DFT results

the reaction Al(CH3)2ClI* → Al(CH3)2Cl* + I* on Al-terminated γ-TiAl(110) by RPBE//rev-vdW-DF2 => activation energy from the adsorbed reactant 0.74 eV
interstitial H near the interface of Si3N4 on the polar faces of Al0.25Ga0.75N, 5.4 Å into the amorphous Si3N4 from interface 2, the N face, (000-1), of Al0.25Ga0.75N against Si3N4, bonded to 1 N at charge +1, bonded to 1 Si at charge -1 by HISS (remark: one site in one model; one charge is only metastable; includes a wider rearrangement of the stack; not converged with the cell's size; the same calculation in HSE06 missed its lab check) => energy of the +1/0 transition level relative to the valence-band edge of Al₀.₂₅Ga₀.₇₅N 4.92 eV
gaseous Nb(NtBu)(NEt2), name: (tert-butylimido)(diethylamido)niobium by PBE0-D3(BJ)//ωB97X-D3(BJ) (remark: the singlet is spin-contaminated, so the true gap may differ much; a ground state's spin is unsure) => singlet–triplet electronic energy gap (ES − ET) 0.16 eV
hydroxylated monoclinic HfO2(-111), with 2.3 terminal OH and 2.3 bridging OH per nm², after adsorbing 6.1 HF per nm², removal of one surface atom as H2O(g), 1.31 nm² cell by HSE06//r2SCAN+rVV10 (remark: not checked against measurements; a rebuilt layer, which a real surface needn't reach; an upper bound) => removal energy at the easiest site found, with any ligands taken from the surface 0.56 eV
bare (010) surface of NiSi (space group Pnma, b < a and b < c), surface Ni atom (bonded to 6 Si; 2.0 Å below the surface's top heavy atom; one of 4 alike) by r2SCAN ΔSCF on r2SCAN+rVV10 geometries (remark: its lab check passed, but had no case like this; the thin slab distorts; the surface is metastable, as it has a lower form) => Ni 2p3/2 chemical shift referenced to the substrate's own Ni 2p3/2 line -0.19 eV, Ni 2p3/2 CLS in the initial-state approximation, relative to the substrate peak -0.24 eV, ΔBE_final(Ni 2p3/2) vs. substrate peak 0.05 eV
α-cristobalite SiO₂(101) surface with 4.9 Si-H groups per nm², (dimethylamino)trimethylsilane adsorbed, simulation cell cross-section 1.63 nm² by transition-state theory on ωB97M-V//r2SCAN+rVV10 (remark: not checked against measurements) => log10 of the rate constant for non-dissociative desorption in s⁻¹ at 150 °C 12.4
indium gallium oxide (amorphous, 2 In per 1 Ga), O atom (bonded to 2 In and 1 Ga; 3.19 Å from the defect) at an O vacancy (charge +2; the missing O was bonded to 2 In and 2 Ga; nearest metals Ga at 2.2 Å, In at 2.6 Å, In at 2.7 Å, Ga at 2.7 Å and Ga at 3.4 Å) by LAK on r2SCAN geometries (remark: such values missed their lab check; a learned potential made the glass) => ¹⁷O QCC (C_Q) 3.65 MHz
the gas-phase dissociation TaCl3(OEt)⁺ → TaCl2(OEt) + Cl⁺ by ωB97M-V//ωB97X-D3(BJ) (remark: not checked against measurements; spin-contaminated) => dissociation energy D_0 10.80 eV